Simulation summary

Compound & Symmetry & System & Functional & Remark & Result \\
\hline
rhombohedral molybdenum disulphide & - & F$_{S}$, 3a site, 3-fold coordinated by Mo, average neighbour distance 2.40 Å, with elemental reservoirs & rev-vdW-DF2 with HSE06 band edges & not checked against measurements & energy of defect formation with the Fermi level at the gap centre -0.31 eV; favoured charge state with the Fermi energy at the middle of the band gap 0.00 e \\
monoclinic tungsten(VI) oxide & P2$_{1}$/c & Zn$_{i}$, each chemical potential set to the energy per atom of the pure element & HSE & a lower state may be missing; not checked against measurements & energy of defect formation with the Fermi level at the gap centre -2.73 eV; favoured charge state with the Fermi energy at the middle of the band gap 2 e; charge-state +2 formation energy (E$_{F}$ at the VB maximum) -5.84 eV; charge-state +1 formation energy (E$_{F}$ at the VB maximum) -2.86 eV \\
monoclinic As2Se3 & P21/c & interstitial Cu, with the pure elements as reservoirs & r²SCAN+rVV10 with HSE06 band edges & a lower state may be missing; not checked against measurements & energy of defect formation with the Fermi level at the gap centre 0.28 eV; favoured charge state with the Fermi energy at the middle of the band gap 1 e \\
FeSi-type ruthenium monosilicide & P2$_{1}$3 & Mo$_{i}$, each chemical potential set to the energy per atom of the pure element & HSE & an unsure finite-size correction; a lower state may be missing; a hybrid suits this metal reservoir poorly; not checked against measurements & energy of defect formation with the Fermi level at the gap centre 7.33 eV; favoured charge state with the Fermi energy at the middle of the band gap 2 e; charge-state +3 formation energy (E$_{F}$ at the VB maximum) 6.56 eV; charge-state +2 formation energy (E$_{F}$ at the VB maximum) 6.58 eV \\
2H-molybdenum ditelluride & P6$_{3}$/mmc & Al$_{Mo}$, each chemical potential set to the energy per atom of the pure element & r²SCAN+rVV10 with HSE06 band edges & not checked against measurements & energy of defect formation with the Fermi level at the gap centre 2.11 eV; favoured charge state with the Fermi energy at the middle of the band gap -1 e \\
zinc-blende gallium antimonide & - & B$_{Ga}$, each chemical potential set to the energy per atom of the pure element & r²SCAN+rVV10 with HSE06 band edges & an unsure finite-size correction; not checked against measurements & energy of defect formation with the Fermi level at the gap centre 1.82 eV; favoured charge state with the Fermi energy at the middle of the band gap 0.00 e \\
zinc-blende indium(III) arsenide & F$\bar{4}$3m & Ge$_{In}$, each chemical potential set to the energy per atom of the pure element & HSE & not checked against measurements & energy of defect formation with the Fermi level at the gap centre 0.53 eV; favoured charge state with the Fermi energy at the middle of the band gap 1 e; charge-state +1 formation energy (E$_{F}$ at the VB maximum) 0.32 eV \\
hexagonal lanthana & - & W$_{La}$, each chemical potential set to the energy per atom of the pure element & r²SCAN with HSE06 band edges & not checked against measurements & energy of defect formation with the Fermi level at the gap centre 4.08 eV; favoured charge state with the Fermi energy at the middle of the band gap 3 e \\